Calculated properties

Formula	Space group	Case	Method	Remark	Result
wurtzite-type AlN with neodymium substituted on 33.3% of the cation sites	-	0 GPa, Al32Nd16N48 quasirandom supercell, single configuration, one polar domain	LDA	the same calculation in r2SCAN+rVV10 missed its lab check	piezoelectric constant d33 14.4 pm/V; piezoelectric constant d31 -7.5 pm/V; piezoelectric constant d15 -13.0 pm/V; piezoelectric constant d33,f of a clamped film (along c) 7.15 pm/V
wurtzite-type AlN with yttrium substituted on 16.7% of the cation sites	-	film orientation (0001), biaxial strain +3%, one Al40Y8N48 SQS, switching path: uniform, via layered hexagonal	r²SCAN	the same calculation in r2SCAN+rVV10 missed its lab check; real films switch at far lower fields	intrinsic coercive field from the path's steepest slope (forward) 22.7 MV/cm; intrinsic coercive field from the path's steepest slope (backward) 22.6 MV/cm
iridium	Fm-3m	relaxed shear on the (111) plane in the [11-2] direction at a fixed hydrostatic pressure of −2 GPa, stress and strain measured from equilibrium at that pressure	r²SCAN	-	distance between the Ir-Ir neighbours that the load stretches most (at 0% shear strain) 2.723 Å; distance between the Ir-Ir neighbours that the load stretches most (at 1.4% shear strain) 2.740 Å; distance between the Ir-Ir neighbours that the load stretches most (at 3.5% shear strain) 2.768 Å; distance between the Ir-Ir neighbours that the load stretches most (at 7% shear strain) 2.818 Å; distance between the Ir-Ir neighbours that the load stretches most (at 10.5% shear strain) 2.872 Å
beta-MgPd3	Pm-3m	r2SCAN-relaxed structure	HSE	-	ballistic conductance per area (across the (001) plane) 0.773 ×10¹⁵ S/m²; ballistic conductance per area (across the (110) plane) 0.827 ×10¹⁵ S/m²; ballistic conductance per area (across the (111) plane) 0.823 ×10¹⁵ S/m²
monoclinic hafnia	-	Mo_Hf defect, spin-polarized, total moment 1 μB at charge state +1 and 2 μB at charge state 0	r²SCAN	the host also self-traps holes; such barriers missed their lab check, and real ones can be far lower	Marcus capture barrier (hole capture at charge 0) 0.33 eV
elementary step RhH(CO)4* + O* → RhH(CO)3* + CO2* on Rh(111)	-	-	r2SCAN+rVV10//rev-vdW-DF2	the same calculation in rev-vdW-DF2 missed its lab check; a bond is so stretched that an adsorbate may be little more than its pieces; the barrier may be far too high, as the path may not begin at the reactant's lowest pose; only an estimate, as no saddle converged; the slab's lower magnetic state isn't used	activation barrier from the separately adsorbed reactants 1.51 eV
Fe_Ti–V_O defect dipole at a (100) 180° ferroelectric domain wall in tetragonal PbTiO3	-	with a and b clamped to SrTiO3, charge +1, defect at (0.5, 0.5, 0.5) and (0.5, 0, 0.5) of the non-polar parent's cell, one defect per 65 Å² of wall	r2SCAN+rVV10	not checked against measurements; uncorrected for its images' field, which can attract the wall	binding energy to the wall (positive if they attract) 0.287 eV; size of its energy difference between the two domains 0.000 eV
Ru(0001) (clean surface)	-	Ru atom (bonded to 10 C) of intact adsorbed Ru(EtCp)2, 0.99 nm⁻² coverage	RPBE ΔSCF on r2SCAN+rVV10 geometries	not checked against measurements; at best metastable, as a reacted form is lower; a charge-transfer final state, so the main line may lie higher; less sure for a transition metal in a compound	core-level Ru 3d5/2 binding-energy shift (relative to Ru bonded to 10 C in gaseous Ru(EtCp)2, after adding the adsorbate-free surface's work function) -0.17 eV
amorphous In-Ga-Zn-O (In:Ga:Zn = 2:3:1)	-	O atom (bonded to 3 Ga; 2.68 Å from the defect) at interstitial H (charge +1; as a hydroxyl; nearest metals Ga at 2.6 Å, Zn at 2.6 Å, Ga at 2.6 Å, Ga at 2.9 Å and Ga at 3.3 Å)	LAK on r2SCAN geometries	such values missed their lab check; a learned potential made the glass	quadrupole coupling C_Q of ¹⁷O 5.33 MHz
gas-phase reaction BH3 + HF → BH2F + H2	-	-	PBE0-D3(BJ)	-	reaction enthalpy at 298 K -132.5 kJ/mol; reaction entropy at 298 K and 1 bar -9 J/(mol K)
β-Si3N4	P63/m	Y on Si's site, charge -2, spin 1/2, about Cs symmetry, nucleus: Si with 4 N at 1.70 to 1.74 Å, 5.29 Å from the atom with the most spin, mean of 2 alike	PBEsol on HSE06 geometries	this charge is never the stable one	net spin on the atom (in its Voronoi cell) 0.007 electrons
(10-15)[1-210] symmetric tilt grain boundary of hcp Re	-	-	r2SCAN + Landauer transport	this method missed its lab check; may depend on the cell's size; may not be converged	specific resistance 1.13 fΩ m²; mean electron reflection probability 62.2 %; Landauer conductance per area 0.5489 ×10¹⁵ S/m²
SiFI* → SiI* + F* on the Si-terminated tetragonal MoSi2(112) surface	-	-	harmonic transition-state theory on rev-vdW-DF2	this method missed its lab check on barriers; the surface itself rearranges; no saddle was found on the path	log10 of the forward rate constant in s⁻¹ (200 °C) 5.8; log10 of the forward rate constant in s⁻¹ (300 °C) 7.2; log10 of the forward rate constant in s⁻¹ (400 °C) 8.2; log10 of the backward rate constant in s⁻¹ (300 °C, per site at unit coverages) 4.3
an N dangling bond (backed by two Si) near the interface of nitrided SiO2 on Si(001)	-	1.9 Å into the amorphous SiO2 from interface 2, total charge 0, reaction: N-H + H′2 → N-H′ + HH′	RPBE	one path at one site in one model; the same calculation in HSE06 missed its lab check	forward barrier 3.53 eV; reverse barrier 3.52 eV; reaction energy (final less initial state) 0.00 eV
polar orthorhombic (Pca21) Hf0.5Zr0.5O2 with Ga on 12.5% of the cation sites and compensating vacancies on 3.12% of the O sites	-	(001) film at -2% biaxial strain, one quasi-random Hf14Zr14Ga4O62 cell, single domain, axis 1 the long one and 3 along the polarization as counted from fluorite	LDA	not checked against measurements	piezoelectric constant d33,f of a clamped film (along its normal) -4.05 pm/V
gas-phase dissociative ionization e⁻ + [InH3]2 → InH3⁺ (as loosely held pieces) + InH3 + 2 e⁻	-	-	PBE0-D3(BJ)//ωB97X-D3(BJ)	not checked against measurements	thermochemical threshold energy at 0 K 10.43 eV
2H-WSe2 (P63/mmc) with Ta on 4.17% of the W sites (6.7×10²⁰ cm⁻³)	-	bulk layered crystal, periodic array of neutral dopants, at the undoped r2SCAN+rVV10 lattice, no spin-orbit coupling	TASK on r2SCAN+rVV10 geometries	not checked against measurements; the sampled k-points may miss some valleys	Fermi level below the valence band edge (undoped host with as many holes in jellium) 0.300 eV
interstitial O in a non-crystalline In-Ga-Zn mixed oxide (In:Ga:Zn = 1:1:4 by moles of metal)	-	where, in charge state 0, a peroxide bond joins an O lying 2.00 Å from Zn and 2.23 Å from In to an O lying 1.97 and 1.98 Å from two Zn atoms	HSE	a learned potential made the glass; not checked against measurements, and a related check on crystals missed; the RPA puts such levels lower in energy; one site in one model; includes a lasting rearrangement of the glass	transition level below conduction band (0/-2) 1.00 eV
amorphous Al2O3 with 7.2 OH/nm²	-	full inhibitor layer of 1,2-ethanedithiol (bound by ethanedithiol + OH* → C2H5S2* + H2O), 1.11 nm² supercell, coverage of 2.7 molecules/nm²	r2SCAN+rVV10	one patch of a glass that a learned potential made; the full layer is unfavourable at 200 °C and 100 Pa; the slab has a lower form	highest occupied level of the slab (relative to vacuum) -5.84 eV; lowest unoccupied level of the slab (relative to vacuum) -2.70 eV
amorphous In-Ga oxide (In:Ga = 1:5)	-	O atom (bonded to 1 In and 2 Ga; 2.69 Å from the defect) at interstitial H (charge +1; as a hydroxyl; nearest metals Ga at 2.4 Å, Ga at 2.5 Å, In at 2.5 Å, Ga at 2.8 Å and Ga at 2.9 Å)	HSE06 on r2SCAN geometries	such values missed their lab check; a learned potential made the glass	quadrupole coupling C_Q of ¹⁷O 5.00 MHz
wurtzite Al0.67Sc0.33N with substitutional Be (2.08% of cations) and substitutional O (2.08% of anions)	-	stress-free, Al31Sc16BeN47O SQS supercell, one configuration	r²SCAN	the same calculation in r2SCAN+rVV10 missed its lab check	electromechanical coupling kt² 20.1 %
formation of NH2* and HF* from NH3* and F* on the Si-terminated (011) facet of MnP-type RhSi (b < a < c setting)	-	-	r2SCAN+rVV10//rev-vdW-DF2	the same calculation in rev-vdW-DF2 missed its lab check; the saddle is mainly another motion than the bond's breaking; the top lies below the separated reactants or products	activation barrier from the separately adsorbed reactants 1.53 eV
gas-phase dissociative electron attachment e⁻ + c-C3F6 → C3F5⁻ (SMILES F[C]1C(F)(F)C1(F)F) + F	-	parent molecule: hexafluorocyclopropane	ωB97M-V//ωB97X-D3(BJ)	not checked against measurements	thermochemical threshold energy at 0 K 2.27 eV
cobalt aluminide	Pm-3m	free-standing 2.96 nm thick (100) film, 21-layer slab, Al-terminated on both sides	r2SCAN on rescaled PBEsol geometries	a lower magnetic state may have been missed	density of states at the Fermi level 0.305 states/(eV atom)